Q: What does G0W0@ωB97X-D3(BJ)//ωB97X-D3(BJ) give for gaseous WOF4(OMe2) (name: (dimethyl ether)tetrafluorooxotungsten) (remark: not checked against measurements)?
A: The binding energy of occupied level 19 (counted from the highest, with levels of like energy grouped) is 22.6 eV, the binding energy of occupied level 20 (counted from the highest, with levels of like energy grouped) is 24.8 eV, the binding energy of occupied level 21 (counted from the highest, with levels of like energy grouped) is 29.3 eV, the binding energy of occupied level 22 (counted from the highest, with levels of like energy grouped) is 33.5 eV, the binding energy of occupied level 23 (counted from the highest, with levels of like energy grouped) is 36.3 eV and the binding energy of occupied level 24 (counted from the highest, with levels of like energy grouped) is 36.9 eV.

Task: estimate the r²SCAN+rVV10 result for the reaction N-SiH2(NMe2)* + NH3 → N-SiH2(NH2)* + HNMe2 (co-reactant's ligand exchange; following N-H* + SiH2(NMe2)2 → N-SiH2(NMe2)* + HNMe2; the grafted Si is bonded to one NH of the surface) on (0001)-oriented beta-Si<sub>3</sub>N<sub>4</sub> with surface concentrations of 6.0 NH<sub>2</sub>/nm2 and 6.0 NH/nm2 (1.50 nm² surface cell) (remark: charges from the smooth valence density).
Answer: Bader charge of the reacting Si atom at the transition state 2.86 e and Bader charge of the reacting H atom at the transition state 0.51 e

Q: What does optB88-vdW on rev-vdW-DF2 geometries give for an ordered monolayer of the phosphonic acid C11H23O3P (R-PO(OH)2 → RPO3H* + ½ H2, R = undec-10-enyl) on clean aluminum (111) surface (packing density 3.63 molecules/nm², 1 per supercell) (remark: not checked against measurements; noisy by about 0.05 eV)?
A: The work function of the uncoated surface is 4.23 eV.

Task: estimate the r²SCAN+rVV10 result for CO adsorbed at the bare (001) face of monoclinic WO<sub>3</sub> (adsorbed as the whole molecule, 0.92 per square nanometre).
Answer: shortest bond from adsorbate C to surface W 2.53 Å and largest change in C-O bond length on adsorption -0.007 Å

Q: What does r²SCAN+rVV10 give for a C atom (in C3H8N; bonded to 3 H and N) of reacted Hf(NEtMe)4 (split into C9H24HfN3 (on Al and N) and C3H8N (on Al)) on bare AlN(10-10) surface (at a coverage of 0.59/nm²) (remark: other products may be lower)?
A: The shortest bond length C-H is 1.09 Å, the longest bond length C-H is 1.12 Å, the bond length C-N is 1.45 Å and the height above the adsorbate-free surface's top heavy atom is 2.4 Å.

Task: estimate the RPBE on r²SCAN geometries result for Sn on Al's site in OsAl in Pm-3m (remark: not checked against measurements).
Answer: solution energy (against bulk Sn and bulk Al) 1.95 eV

Q: What does r²SCAN ΔSCF on r²SCAN+rVV10 geometries give for a C atom (bonded to H and 2 C; one of 3 alike) of intact adsorbed pyridine on hydroxylated monoclinic HfO<sub>2</sub> (001) facet with 7.6 μ-OH groups per nm² (at a coverage of 0.95/nm²) (remark: not checked against measurements)?
A: The core-level C 1s binding-energy shift (relative to C bonded to H and 2 C in gaseous pyridine, a mean over 3 such atoms) is -0.11 eV, the initial-state part of the C 1s shift (relative to C bonded to H and 2 C in gaseous pyridine, a mean over 3 such atoms) is 1.00 eV and the final-state (screening) part of the C 1s shift (relative to C bonded to H and 2 C in gaseous pyridine, a mean over 3 such atoms) is -1.11 eV.

Task: estimate the HSE06 on r²SCAN geometries result for an O atom (bonded to 1 In, 2 Ga and 1 Zn; 3.32 Å from the defect) at an O vacancy (charge +2; the missing O was bonded to 2 In, 1 Ga and 1 Zn; nearest metals In at 2.5 Å, Zn at 2.5 Å, In at 2.6 Å, Ga at 3.1 Å and Ga at 3.1 Å) in a-InGaZnO (In:Ga:Zn = 3:2:1) (remark: such values missed their lab check; a learned potential made the glass; the sign means little, as η is near 1).
Answer: quadrupole coupling C_Q of ¹⁷O -2.67 MHz